We ran HISS on a single oxygen vacancy flanked by 2 N that substitute for 2 O, near the interface of amorphous HfO2 on amorphous In2O3 (0.0 Å into the amorphous HfO2 from interface 1) (remark: one site in one model; shallow levels aren't counted; involves a charge at which two N have bonded as N2 or its anion; the defect moves or rebonds away from this site; includes a wider rearrangement of the stack; its depth differs with its charge) and found that its stable charge state at the VBM of amorphous In2O3 is 6 e.